Computed values

When vanadium at the chromium position in a sheet of GeCrTe3 (dopant: V, 16.7%) is calculated with DFT-PBE, the electron affinity is 4.96 eV.